{"formula": "β-Al2TiO5", "xc": "r²SCAN+D3(BJ)", "remark": "without LO-TO splitting", "highest phonon wavenumber at q = 0 (without LO–TO splitting) [cm-1]": 904}
{"formula": "Li6PO5Br", "sg": "F-43m", "xc": "DFT (r2SCAN)", "V/N [Å^3/atom]": 10.9}
{"formula": "hexagonal Fe3Pb", "sg": "P63/mmc", "xc": "DFT-LDA", "V/N [Å^3/atom]": 13.6}
{"formula": "ZrCoGe", "sg": "P4/nmm", "xc": "MACE-MPA-0 (machine-learned potential)", "lowest zone-center optical phonon frequency (negative if imaginary) [cm-1]": 118.4}
{"formula": "tetragonal V4CrFe", "sg": "P4/mmm", "case": "biaxially strained by +1% in the (001) plane", "xc": "DFT (PBEsol)", "lowest zone-center optical phonon frequency (negative if imaginary) [cm-1]": 111.6}
{"formula": "rhombohedral ordered PbSe0.8Te0.2", "sg": "R-3m", "case": "biaxially strained by -1% in the (0001) plane", "xc": "HISS+SOC", "remark": "doubtful: the gap is so narrow that the bands may be crossed or inverted", "calculated band gap Eg [eV]": 0.04}
{"formula": "monoclinic NaSbSe3", "sg": "C2/m", "xc": "DFT (PBEsol)", "calculated band gap Eg [eV]": 0.36}
{"formula": "orthorhombic AuAlSSe", "sg": "I212121", "xc": "DFT (r2SCAN)", "formation energy per atom [eV atom⁻¹]": -0.65}
{"formula": "trigonal VSi5C6", "sg": "P3m1", "xc": "DFT (PBEsol)", "magnetic moment per atom [μB/atom]": 0.05}
{"formula": "La2PdSn", "sg": "P4/mmm", "xc": "LAK", "remark": "doubtful: it includes the strain energy of another functional's geometry", "ΔH_mix relative to Pd3Sn (Pm-3m) and La3Sn (Pm-3m) [meV/atom]": -217.8}
{"formula": "orthorhombic HfZr2Ga3Al6", "sg": "Fmmm", "xc": "MS2", "density of states within about 0.4 eV of the Fermi energy [states/eV per atom]": 0.322}
{"formula": "Mo2Rh3Ni", "sg": "P-6m2", "xc": "DFT (PBEsol)", "volumetric mass density [g cm⁻³]": 11.33, "mean distance to the closest neighbouring atom [Å]": 2.624, "lattice parameter along the a axis [Å]": 2.720, "c [Å]": 12.79, "Rh-site bond length averaged over the 12 nearest neighbours [Å]": 2.684}